First-principles data

[DD-RSH-CAM with spin-orbit coupling] Ba2Y2Zn8O13 (space group #8): calculated band gap = 4.63 eV
[r2SCAN] InSbO2 (space group #194): calculated band gap = 0.00 eV